Computed values

- Ca2HgI4 in R-3m: r²SCAN calculated electronic band gap 3.5 eV
- Hf2VZn in P4/mmm, (110) surface, 6.9 Å film: PET-OMat-S (machine-learned potential) surface energy 1.7 J/m²
- Sr3Ta2TiO9 in P-3m1, #164: OFR2 (remark: doubtful: it includes the strain energy of another functional's geometry) E_f -3.1 eV atom⁻¹
- Hf9InGa26 in I-4m2, #119: r²SCAN lattice parameter a 11.61 angstrom, c lattice constant 9.078 angstrom
- Ge7C in Pmm2, #25, Ge-site P (PGe) (site 2 of 5), 14.3% P: r²SCAN average DOS within approximately ±0.4 eV of the Fermi level 0.191 states/eV per atom
- Mn7As4 in P-6m2, #187: r²SCAN mass per unit volume 6.942 g/cm³, mean nearest-neighbour distance 2.477 angstrom, lattice parameter a 7.280 angstrom, c lattice constant 3.566 angstrom, average bond length from As to its 8 closest atoms 2.558 angstrom
- InAl4As3Sb2 in Imm2: MACE-MPA-0 (machine-learned potential) atomic volume 27 A^3/atom
- Ti5Al2C3 MAX phase, Al-site Pd (PdAl), 1 in 8: PBEsol energy of substitution 0.4 eV
- BaMnP2Se8 (10-10) surface in P-3, #147, 5.3 Å film: HSE06 (remark: doubtful) magnetic moment per atom 0.3 μB per atom
- InGa5As4Sb2 in P3m1, #156, neutral As antisite on the Ga site (AsGa) (site 2 of 5), 36-atom cell: PBEsol (remark: doubtful) total magnetic moment per cell 0.372 μB, maximum site-projected spin moment 0.066 μB
- HfSn2Se6 in R-3, #148, Se-site P (PSe), 1 in 24: PET-OMat-S+D3(BJ) (machine-learned potential) energy of substitution 1.8 eV
- Sc2Ir3Sn2 in R3m, neutral Ir vacancy (site 3 of 3), 28-atom cell, from the pure elements: MS2 (remark: doubtful: it includes the strain energy of another functional's geometry) formation energy E_f 1.0 eV
- rubidium hexachlorohafnate, slab cut parallel to the (10-11) plane, about 12 Å thick ({111} on the underlying cubic axes): PBEsol electron affinity (EA) 2.7 eV
- Ir3CuZn4 (100) surface in I4/mmm, #139, 8.4 Å film: r²SCAN mean nearest-neighbour distance 2.556 angstrom, film thickness (nucleus to nucleus) 6.871 angstrom, separation of the closest pair of atoms 2.527 angstrom
- epsilon-FeSi in P213: HSE06 calculated max. energy gap near EF 1.465 eV, calculated E_LUMO − E_HOMO 1.465 eV; vs lab value: band gap = 0.06 eV (cubic, approximate, below 100 K; gap closes at higher temperature)
- fct CoPt: r²SCAN calculated electronic band gap 0.0 eV; vs lab value: CoPt (phase not stated): band gap = 0 eV (metallic, no gap)
- Ba2HgAsBi in Cmc21, (110) surface, 9.2 Å film: r²SCAN surface energy 0.6 J/m²
- ZrSnS3Se in Cm, #8, atomically thin sheet, 1 layer: rev-vdW-DF2 energy of cleavage 0.3 J/m²
- GdRu3B2 in P6/mmm, #191: r²SCAN+SOC average DOS within approximately ±0.4 eV of the Fermi level 0.623 states/eV per atom, maximum site-projected spin moment 6.853 μB, largest absolute orbital contribution to an atom's magnetic moment 0.016 μB
- MgIn4Ga4 in I4/mmm, #139: HISS average DOS within approximately ±0.4 eV of the Fermi level 0.346 states/eV per atom
- Pd7Au in Fm-3m, #225, Pd-site Co (CoPd) (next to 2 Au and 10 Pd), 14.3% Co: r²SCAN-L average DOS within approximately ±0.4 eV of the Fermi level 1.088 states/eV per atom, maximum site-projected spin moment 2.249 μB
- Ta5Ru (100) surface in C2/m, #12, 19.4 Å film: r²SCAN average DOS within approximately ±0.2 eV of the Fermi level 0.805 states/eV per atom
- Mg4NiO5 (100) surface in C2/m, #12, 8.6 Å film: r²SCAN surface energy 3.4 J/m²
- TeI4 in P-1, neutral I vacancy (site 3 of 4), 30-atom cell, I-rich: optB88-vdW (remark: doubtful: it includes the strain energy of another functional's geometry) formation energy E_f 1.8 eV
- Ti7Rh (100) surface in Immm, #71, 7.7 Å film: vdW-DF3-opt2 work function Φ 3.8 eV
- MoRu2Co (11-20) surface in P-6m2, #187, 5.4 Å film: r²SCAN+rVV10 average DOS within approximately ±0.2 eV of the Fermi level 0.933 states/eV per atom, DOS spin polarization near EF -12.88 %, maximum site-projected spin moment 2.196 μB
- delafossite copper(I) aluminate in R-3m, #166, Al-site Fe (FeAl), 1 in 16: DD-r²SCANH calculated E_LUMO − E_HOMO 2.726 eV, total magnetic moment per cell 5 μB, maximum site-projected spin moment 4.170 μB
- MnFe in P-6m2, #187, Fe-site Mo (MoFe), 1 in 18: PBEsol energy of substitution 0.9 eV
- Ba6Pd2Zn (11-20) surface in P-31m, #162, 15.7 Å film: PBEsol average DOS within approximately ±0.2 eV of the Fermi level 0.696 states/eV per atom
- Ir2CuZn (110) surface in P4mm, #99, 3.8 Å film: PBEsol work function Φ 5.0 eV
- ordered W0.75Mo0.25S0.25Se1.75 in Pm, #6, neutral vacancy on the Se sublattice (VSe) (site 6 of 7), 24-atom cell, from the pure elements: r²SCAN+SOC (remark: doubtful: it includes the strain energy of another functional's geometry) formation energy E_f 2.9 eV
- ordered Mg0.4Zn0.6S (100) surface in I-4m2, #119, 3.9 Å film: HSE06 electron affinity (EA) 2.9 eV